1. Mg3MnO4 (space group R-3m): r²SCAN+U max. atomic moment 4.23 μB, J_s 0.00 T, energy gain of the FM state over the most stable alternative spin configuration -52 meV per magnetic atom
2. orthorhombic Na4Ca4Mn8Sn3Sb5 (space group Pmm2, No. 25): r²SCAN max. atomic moment 4.14 μB, J_s 0.00 T, absolute DOS spin polarization at E_F 2 %, energy gain of the FM state over the most stable alternative spin configuration -226 meV per magnetic atom
3. monoclinic LiBaAlV2Si3O12 (space group P2_1, No. 4): r²SCAN+U max. atomic moment 1.49 μB, J_s 0.00 T, energy gain of the FM state over the most stable alternative spin configuration -1 meV per magnetic atom
4. tetragonal KTiSb (space group P4/nmm, No. 129): r²SCAN (remark: the magnetic order is undecided) max. atomic moment 1.48 μB, J_s 0.26 T, absolute DOS spin polarization at E_F 99 %, energy gain of the FM state over the most stable alternative spin configuration 0.1 meV per magnetic atom
5. monoclinic Fe3O5 (space group C2/c, No. 15): r²SCAN+U max. atomic moment 3.88 μB, J_s 0.57 T, absolute DOS spin polarization at E_F 100 %, energy gain of the FM state over the most stable alternative spin configuration -143 meV per magnetic atom
6. rhombohedral ZnSc9N10 (space group R3m, No. 160): r²SCAN (remark: the magnetic order is undecided) max. atomic moment 0.43 μB, J_s 0.03 T, absolute DOS spin polarization at E_F 60 %
7. orthorhombic ZnMnS2 (space group Pna2_1, No. 33): HSE06 max. atomic moment 4.30 μB, J_s 0.00 T, energy gain of the FM state over the most stable alternative spin configuration -62 meV per magnetic atom
8. cubic Mg3SnBr3 (space group Pm-3m, No. 221): PBEsol (remark: the magnetic order is undecided) max. atomic moment 0.05 μB, J_s 0.01 T, absolute DOS spin polarization at E_F 12 %
9. trigonal Li6SbTe2 (space group P-3m1, No. 164): r²SCAN+D4 max. atomic moment 0.10 μB, J_s 0.01 T, absolute DOS spin polarization at E_F 16 %
10. Pa2Fe3Co (space group P63/mmc): r²SCAN max. atomic moment 2.43 μB, J_s 0.74 T, absolute DOS spin polarization at E_F 32 %, energy gain of the FM state over the most stable alternative spin configuration 11 meV per magnetic atom
11. VRuSi (space group P63/mmc): r²SCAN max. atomic moment 0.74 μB, J_s 0.00 T, absolute DOS spin polarization at E_F 0.00 %, energy gain of the FM state over the most stable alternative spin configuration -16 meV per magnetic atom
12. cubic Sr4Ir6O19 (space group I23, No. 197): r²SCAN max. atomic moment 0.51 μB, J_s 0.00 T, absolute DOS spin polarization at E_F 0.00 %, energy gain of the FM state over the most stable alternative spin configuration -19 meV per magnetic atom
13. cubic Ti4V4Fe15Si9 (space group F-43m, No. 216): r²SCAN max. atomic moment 1.41 μB, J_s 0.03 T, absolute DOS spin polarization at E_F 2 %
14. hexagonal potassium hexafluoromanganate(IV): r²SCAN+U (remark: the magnetic order is undecided) max. atomic moment 2.50 μB, J_s 0.27 T, energy gain of the FM state over the most stable alternative spin configuration 0.0 meV per magnetic atom
15. tetragonal ScTiAu4 (space group P4/mmm, No. 123): r²SCAN (remark: the magnetic order is undecided) max. atomic moment 0.52 μB, J_s 0.00 T, absolute DOS spin polarization at E_F 0.00 %, energy gain of the FM state over the most stable alternative spin configuration -3 meV per magnetic atom
16. Mg2ScO3 (space group P-3m1): r²SCAN (remark: the magnetic order is undecided) max. atomic moment 0.05 μB, J_s 0.02 T, absolute DOS spin polarization at E_F 9 %, energy gain of the FM state over the most stable alternative spin configuration 0.0 meV per magnetic atom